DFT results

Compound  Space group  Case  Functional  Remark  Result
hexagonal GaN  -  Ge interstitial, in the lowest form on its migration path  HSE06  a rival form or path lies close; not checked against measurements  lowest eigenvalue of the elastic dipole tensor in charge state +2, with the Fermi level at the VBM (positive for lattice expansion) 17.1 eV; middle principal elastic dipole moment at charge +2, Fermi level at VBM (sign convention: positive expands the crystal) 23.6 eV; P_max(q = +2, EF = E_VBM), largest eigenvalue of the elastic dipole tensor (positive = expansion) 35.7 eV
HfO2  Pca21  Mg on Hf's site next to Si on Hf's site, in its lowest form at each charge  r²SCAN  the supercell may bias an open shell's anisotropy; not checked against measurements  lowest eigenvalue of the elastic dipole tensor in charge state -3, with the Fermi level at the VBM (positive for lattice expansion) 3.8 eV; middle principal elastic dipole moment at charge -3, Fermi level at VBM (sign convention: positive expands the crystal) 11.1 eV; P_max(q = -3, EF = E_VBM), largest eigenvalue of the elastic dipole tensor (positive = expansion) 14.2 eV